DFT results

amorphous InGaZnO4 of low density (5.24 g/cm³), O atom (bonded to 2 In and 1 Ga; 3.11 Å from the defect) at an O vacancy (charge 0; the missing O was bonded to 2 In and 2 Zn; nearest metals In at 1.5 Å, Zn at 2.3 Å, In at 2.3 Å, Zn at 3.3 Å and Ga at 3.4 Å) by r²SCAN (remark: not checked against measurements; a learned potential made the glass; with the core hole its sign may differ) → O 1s XPS binding energy shift (initial-state approximation) referenced to the mean of all O sites in the defect-free film 0.38 eV, change in the atom's initial-state O 1s binding energy on introducing the defect 0.10 eV
non-crystalline In–Ga–Zn oxide with [In]:[Ga]:[Zn] = 2:1:1, O atom (bonded to 2 In and 1 Zn; 3.52 Å from the defect) at interstitial H (charge +1; as a hydroxyl; nearest metals Zn at 2.3 Å, Ga at 2.4 Å, Zn at 2.9 Å, Zn at 3.0 Å and In at 3.0 Å) by r²SCAN (remark: not checked against measurements; a learned potential made the glass; the structure isn't a minimum in HSE06; without the cell's charged background, about 0.2 eV higher per unit of positive charge; with the core hole its sign may differ) → O 1s XPS binding energy shift (initial-state approximation) referenced to the mean of all O sites in the defect-free film -0.20 eV, change in the atom's initial-state O 1s binding energy on introducing the defect 0.16 eV
non-crystalline In–Ga–Zn oxide with [In]:[Ga]:[Zn] = 1:2:1, O atom (bonded to 2 In and 2 Zn; 3.46 Å from the defect) at interstitial H (charge -1; as H on metal; nearest metals Zn at 1.5 Å, Ga at 2.1 Å, In at 3.3 Å, Zn at 3.4 Å and Ga at 3.5 Å) by r²SCAN (remark: not checked against measurements; a learned potential made the glass; usually not the lowest form at this charge; includes a lasting rearrangement of the glass; without the cell's charged background, about 0.2 eV higher per unit of positive charge; with the core hole its sign may differ) → O 1s XPS binding energy shift (initial-state approximation) referenced to the mean of all O sites in the defect-free film 0.08 eV, change in the atom's initial-state O 1s binding energy on introducing the defect 0.04 eV